When Mg7Zr2S11 (Immm) is calculated with PBEsol, the volumetric mass density is 3.02 g/cm^3.
When YCu4Cd (F-43m) is calculated with r2SCAN, the volumetric mass density is 8.26 g/cm^3, the E_coh is 3.71 eV/atom and the electronic DOS g(EF) is 0.424 per eV per atom.
When NiO(OH) (Cm) is calculated with r²SCAN+U, the volumetric mass density is 4.64 g/cm^3 and the signed distance to the hull of all other phases (positive above) is 44 meV/atom. Experimentally, NiO(OH) (β) has a density of 4.68 g/cm³.
We ran PBE on LaB3O6 (Cc) (without spin polarization) and found that its volumetric mass density is 4.58 g/cm^3 and its E_coh is 6.88 eV/atom. In experiments on LaB3O6 (C2/c), the density is 4.219 g/cm³ (single crystal, calculated from X-ray cell).
When Na3Mn4Sb4 (I4mm) is calculated with r2SCAN, the volumetric mass density is 4.45 g/cm^3, the E_coh is 2.79 eV/atom and the electronic DOS g(EF) is 0.344 per eV per atom.
We ran PBE on Rb4Fe2S5 (P-1) and found that its volumetric mass density is 2.95 g/cm^3, its signed distance to the hull of all other phases (positive above) is -15 meV/atom and its E_coh is 3.49 eV/atom.
When CsSnCl3 (P2_13) is calculated with PBE, the volumetric mass density is 2.77 g/cm^3, the signed distance to the hull of all other phases (positive above) is 18 meV/atom and the E_coh is 3.12 eV/atom. Experiment gives CsSnCl3 (monoclinic, P21/c) a density of 3.45 g/cm³ (single crystal, directly measured density).
When TbNiGe3 (Cmmm) is calculated with r2SCAN, the volumetric mass density is 8.10 g/cm^3, the signed distance to the hull of all other phases (positive above) is -10 meV/atom and the electronic DOS g(EF) is 0.25 per eV per atom.
We ran r2SCAN on ThPt5Si (R-3m) and found that its volumetric mass density is 16.74 g/cm^3, its E_coh is 6.42 eV/atom and its electronic DOS g(EF) is 0.283 per eV per atom.
We ran r²SCAN+D4 on Zr2I3Br3 (P-62m) and found that its volumetric mass density is 4.54 g/cm^3 and its signed distance to the hull of all other phases (positive above) is 7 meV/atom.
We ran r2SCAN on WMn2B2 (P4/m) and found that its volumetric mass density is 10.62 g/cm^3, its signed distance to the hull of all other phases (positive above) is 39 meV/atom, its E_coh is 5.72 eV/atom and its electronic DOS g(EF) is 0.30 per eV per atom.
We ran r²SCAN+D4 on YAc3Te6 (R-3c) and found that its volumetric mass density is 7.16 g/cm^3 and its signed distance to the hull of all other phases (positive above) is 52 meV/atom.
We ran r2SCAN on Li4Ca3Si2N6 (C2/m) and found that its volumetric mass density is 2.86 g/cm^3, its signed distance to the hull of all other phases (positive above) is 8 meV/atom and its E_coh is 4.53 eV/atom.
We ran r2SCAN on alpha-Sr2VO4 and found that its volumetric mass density is 5.27 g/cm^3, its signed distance to the hull of all other phases (positive above) is -8 meV/atom, its E_coh is 5.85 eV/atom and its electronic DOS g(EF) is 0.26 per eV per atom.
When Zr7Ta3N5 (Amm2) is calculated with r2SCAN, the volumetric mass density is 9.30 g/cm^3, the E_coh is 7.08 eV/atom and the electronic DOS g(EF) is 0.583 per eV per atom.
When BaCuSi2O6 (P4/mmm) is calculated with r²SCAN+rVV10, the volumetric mass density is 4.18 g/cm^3 and the E_coh is 6.02 eV/atom.
We ran r²SCAN+rVV10 on TiNF (P4/nmm) and found that its volumetric mass density is 3.93 g/cm^3, its signed distance to the hull of all other phases (positive above) is 36 meV/atom and its E_coh is 6.07 eV/atom.
We ran r2SCAN on Cs2CaOsH6 (Fm-3m) and found that its volumetric mass density is 5.49 g/cm^3 and its E_coh is 2.76 eV/atom.
When MoRuP (P-62m) is calculated with r2SCAN, the volumetric mass density is 9.32 g/cm^3, the signed distance to the hull of all other phases (positive above) is 43 meV/atom, the E_coh is 5.62 eV/atom and the electronic DOS g(EF) is 0.63 per eV per atom.
We ran r2SCAN on Na4ScO2F3 (P6_3mc) and found that its volumetric mass density is 3.16 g/cm^3, its signed distance to the hull of all other phases (positive above) is 12 meV/atom and its E_coh is 4.67 eV/atom.
When Mn3InC (R-3m) is calculated with PBE, the volumetric mass density is 7.95 g/cm^3, the signed distance to the hull of all other phases (positive above) is 97 meV/atom, the E_coh is 4.34 eV/atom and the electronic DOS g(EF) is 0.80 per eV per atom.
We ran r²SCAN+rVV10 on Zr2Ni3Si (P6_3/mmc) and found that its volumetric mass density is 7.72 g/cm^3, its signed distance to the hull of all other phases (positive above) is 48 meV/atom, its E_coh is 5.90 eV/atom and its electronic DOS g(EF) is 0.77 per eV per atom.
When Cd(OH)2 (Fdd2) is calculated with r²SCAN+D4, the volumetric mass density is 5.29 g/cm^3 and the signed distance to the hull of all other phases (positive above) is 28 meV/atom. Experimentally, Cd(OH)2 (phase not stated) has a density of 4.79 g/cm³ (288 K, listed as trigonal or amorphous).
We ran r²SCAN+U on VF4 (Ima2) and found that its volumetric mass density is 2.35 g/cm^3 and its signed distance to the hull of all other phases (positive above) is 21 meV/atom. Measurements on VF4 (hexagonal) find a density of 3.15 g/cm³.
When YScSe3 (Fdd2) is calculated with r²SCAN+rVV10, the volumetric mass density is 4.71 g/cm^3, the signed distance to the hull of all other phases (positive above) is 11 meV/atom and the E_coh is 5.41 eV/atom.
We ran PBE on NaBi3O4I2 (Cmcm) and found that its volumetric mass density is 7.21 g/cm^3, its signed distance to the hull of all other phases (positive above) is -33 meV/atom and its E_coh is 3.56 eV/atom.
When TiCoAs (Pnma) is calculated with r²SCAN+rVV10, the volumetric mass density is 7.63 g/cm^3, the signed distance to the hull of all other phases (positive above) is 81 meV/atom, the E_coh is 5.11 eV/atom and the electronic DOS g(EF) is 0.19 per eV per atom.
We ran PBE on K2ThAs2 (P-3m1) and found that its volumetric mass density is 3.74 g/cm^3, its signed distance to the hull of all other phases (positive above) is 58 meV/atom, its E_coh is 3.54 eV/atom and its electronic DOS g(EF) is 0.38 per eV per atom.
When Na2PtO2 (Immm) is calculated with r²SCAN+rVV10, the volumetric mass density is 6.81 g/cm^3, the signed distance to the hull of all other phases (positive above) is -17 meV/atom and the E_coh is 4.07 eV/atom.
We ran PBE on PbSeO3 (R3m) and found that its volumetric mass density is 6.05 g/cm^3, its signed distance to the hull of all other phases (positive above) is 31 meV/atom and its E_coh is 3.99 eV/atom. Measurements on PbSeO3 (monoclinic, P21/m) find a density of 7 g/cm³ (298 K).
When Rb2LaSbSe4 (Cm) is calculated with r2SCAN, the volumetric mass density is 4.70 g/cm^3, the signed distance to the hull of all other phases (positive above) is 39 meV/atom and the E_coh is 3.68 eV/atom.
We ran r2SCAN on K2Cu2ZnO4 (I4/mmm) and found that its volumetric mass density is 3.73 g/cm^3, its signed distance to the hull of all other phases (positive above) is 148 meV/atom and its E_coh is 3.58 eV/atom.